Crystal & Space group & Functional & Density of states at the Fermi energy [per eV per atom] \\
\hline
tetragonal Sr₂NiAgN & P4/mmm, #123 & r2SCAN & 0.47 \\
Sc6GaS4 & Cmcm & r2SCAN & 0.53 \\
La5IrSb2 & Pnma & r2SCAN+rVV10 & 0.70 \\
SrAg11Zn & C2/m & r2SCAN & 0.29 \\
orthorhombic Zr₄AuZn₃ & Pmm2, #25 & r2SCAN & 0.83 \\
Ru5Ir & Cm & r2SCAN & 0.76 \\
Ta3VMo8 & Immm & r2SCAN & 0.42 \\
Nb2PtSe6 & C2/m & r2SCAN+rVV10 & 0.34 \\
monoclinic Ti₃Rh₂Pd₂ & C2/m, #12 & r2SCAN & 0.79 \\
orthorhombic NbV₂S & Cmcm, #63 & r2SCAN & 0.88 \\
tetragonal CaIn₅Ga & P4/mmm, #123 & r2SCAN & 0.40 \\
tetragonal Ba₂Pd₄InGa₃ & P4̄m2, #115 & r2SCAN & 0.54 \\